DFT results

lead zirconium oxide (R-3c) by DFT (r2SCAN) -> ab-plane hole mass 0.85 m0, hole eff. mass (c direction) 0.81 m0
Y4SnAsTe2 (P2/m) by r2SCAN+rVV10 -> imaginary dielectric function ε2 (interband only) at 3 eV 8.4, imaginary dielectric function ε2 (interband only) at 5 eV 9.4
inverse Heusler Mn2NiGa (F-43m) by DFT (r2SCAN) -> density of states at the Fermi level 0.49 per eV per atom
FePtCu (P21/m) by DFT (r2SCAN) -> occupation n_3d per Fe atom 6.6, EF-referenced center of mass of the occupied Fe 3d partial DOS -3.28 eV, occupation n_5d per Pt atom 9.1, EF-referenced center of mass of the occupied Pt 5d partial DOS -3.76 eV, occupation n_3d per Cu atom 9.7, EF-referenced center of mass of the occupied Cu 3d partial DOS -2.86 eV
Li2Cu2HfTe4 (C2/m) by r2SCAN+rVV10 -> real part of the dielectric function at 633 nm 8.7, ε″(633 nm) 12
Ba2VO4 (P21/c) by r2SCAN+U -> shear modulus of elasticity 32.8 GPa, Young's modulus E 85.0 GPa, Poisson ratio 0.29, theoretical density 5.33 g/cm^3, bulk modulus B 67.4 GPa, elastic anisotropy (universal index) 0.36
Ti10ZnSb5 (I422) by DFT (r2SCAN) -> reflectivity (450 nm) 40 %, reflectivity (550 nm) 43 %, reflectivity (633 nm) 49 %, reflectivity (650 nm) 50 %
Sr2Si5N8 (Pmn21) by DFT (r2SCAN) -> effective mass of electrons 1.20 m0
Ag5(PO4)Se (P4/nmm) by DFT (r2SCAN) -> ab-plane hole mass 0.57 m0, hole eff. mass (c direction) 1.5 m0
Ta2IrPd6 (C2/m) by DFT (r2SCAN) -> unscreened free-electron (Drude) plasma energy 3.50 eV, lowest of the three principal unscreened plasma energies 3.08 eV, ħω of the lowest plasmon 23.37 eV, solar absorptance of an opaque sample 40 %, fraction of daylight transmitted by a 10-nm-thick film 18 %, width of the hyperbolic frequency range 0.00 eV
Pd2Be (I4/mmm) by DFT (r2SCAN) -> density of states at the Fermi level 0.30 per eV per atom
CuZn(SO4)2 (C2/m) by DFT (r2SCAN) -> shortest S–O distance 1.46 angstrom, shortest Cu–O distance 1.90 angstrom, shortest Zn–O distance 1.99 angstrom